hybrid DFT (HSE06) predicts that sphalerite-type cadmium selenide (at 2 GPa) has a calculated smallest direct gap of 1.320 eV. As measured, CdSe (zincblende, F-43m) at ambient pressure has a band gap of 1.7 eV (300 K).
DFT-PBE gives Cd3SeTe2 (#119) (-3.6% uniaxial strain along [100], other dimensions held) a hole mass (harmonic mean over directions) of 0.121 m_e, an energy relative to the unstrained cell of 8.850 meV/atom and a uniaxial stress, positive in tension of -2.342 GPa.
Tersoff (force field) gives Ge7Si (P3m1) (-0.75% uniaxial strain along [11-20]) a lowest optical phonon at the zone centre (negative if imaginary) of 74.69 cm⁻¹.
DFT-PBE predicts that rutile TiO2 (P42/mnm) (at 3 GPa) (remark: without LO-TO splitting) has a highest zone-center phonon frequency of 786 cm⁻¹. As measured, TiO2 (rutile, P42/mnm) at ambient pressure has a highest zone-centre phonon of 826 cm⁻¹ (single crystal, B2g mode).